Calculated properties

Q: What does RPBE//PBE0-D3(BJ) give for the gas-phase reaction Al(N(CH3)2)2Cp → AlH(N(CH3)2)Cp + CH3NCH2 (remark: the same calculation in ωB97M-V missed its lab check on main-group barriers)?
A: The activation enthalpy ΔH‡ at 298 K, one step is 145.4 kJ/mol.